* Al2GaIn3N6 [Cm, no. 8]: HSE calculated band-gap energy 2.0 eV
* HgO6TeW(100) surface [P-42_1m, no. 113], 5.3 Å thick layer: HSE06@PBE calculated band-gap energy 4.4 eV
* ordered WS1.25Se0.75 [Cm, no. 8]: HSE06@PBE calculated band-gap energy 1.3 eV
* alpha-quartz germanium oxide(0001) surface [P3_221, no. 154], 7.7 Å thick layer: PBE0@PBE calculated band-gap energy 5.1 eV [experiment: bulk GeO2 (hexagonal, quartz type, P3121): band gap 6.6 eV]